Computed values

formula, space group, functional, net moment [μB per atom]
Sc2NBr2, P-3m1, r2SCAN+rVV10, 0.00